Computed values

Task: estimate the GGA-PBEsol result for the band of the scissor of CH2 bonded to C and N (mixed with the antisymmetric deformation of CH3 bonded to C; antisymmetric deformation of CH3 bonded to N; 2 modes per cell) at the reacting site after the step Si-H* + Hf(NEtMe)4 → Si-Hf(NEtMe)3* + HNEtMe on Si(100)-(2×1)-H phase with all dimers doubly occupied as H–Si–Si–H (cell area 1.2 nm²) (remark: not checked against measurements; the product may have lower forms; rough, from few k-points).
Answer: I_IR per cell (in-plane, x + y) 9.2 km/mol

Q: What does GGA-PBEsol give for the band of the rock of CH3 bonded to N (mixed with the symmetric N-C stretch of CH3 bonded to N; the 5th highest in wavenumber of 5 such; one mode per cell) at the reacting site after the step O-H* + SiMe2(NMe2)2 → O-SiMe(NMe2)2* + CH4 on α-cristobalite SiO2(101) with 4.9 single silanols per nm² (1.6 nm² cell) (remark: not checked against measurements; the product may have lower forms; rough, from few k-points)?
A: The I_IR per cell (in-plane, x + y) is 98 km/mol.